[PBEsol+D3(BJ)] Al2NP (space group R3m): formation energy from the elements = -0.69 eV/atom
[MS-PBEl] Pt5AlSn (space group P4/mmm): formation energy from the elements = -0.60 eV/atom
[DFT (LDA)] YSc3O6 (space group R-3, #148) (remark: doubtful: it includes the strain energy of another functional's geometry): formation energy from the elements = -3.82 eV/atom
[DFT-PBEsol] Cd2HgZnSe4 (space group Pmm2, #25): formation energy from the elements = -0.49 eV/atom
[DFT-PBEsol] Sr4Au4Bi3Sb (space group P-43m, #215): formation energy from the elements = -0.73 eV/atom
[MS2] LaSnC (space group P4/nmm): formation energy from the elements = 0.30 eV/atom
[PBEsol+D3(BJ)] SrLaAgS3 (space group C2/m, #12) (remark: doubtful: it includes the strain energy of another functional's geometry): formation energy from the elements = -1.83 eV/atom
[OFR2] CuHf2P3 (space group P-4m2, #115): formation energy from the elements = -0.84 eV/atom
[DFT (LDA)] SnPt3Te8 (space group C2/m, #12) (remark: doubtful: it includes the strain energy of another functional's geometry): formation energy from the elements = -0.34 eV/atom
[r²SCAN+SOC] Ca4Ag3AuP4 (space group Imm2, #44): formation energy from the elements = -0.89 eV/atom
[PET-MAD-S 1.6+D3(BJ) (machine-learned potential)] PbHg2ZnTe3S (space group Pmm2, #25): formation energy from the elements = -0.32 eV/atom
[DFT-PBEsol] HfWZn4 (space group F-43m): formation energy from the elements = -0.10 eV/atom